1. clean In-adatom InN(0001)-(2×2) surface, reaction NH2N(CH3)2(g) → NH2* + N(CH3)2* (dissociative adsorption; NH2 goes to the In rest atom and N(CH3)2 to the In adatom) at an adatom and the nearest rest atom (bare In and bare In), periodic surface cell, 1.30 nm²: r2SCAN+rVV10 (remark: its electronic state is in doubt) interatomic distance of the shorter of the two new N-In bonds after the reaction 2.06 Å, N–In bond distance in the final state (FS) for the longer of the two new bonds 2.20 Å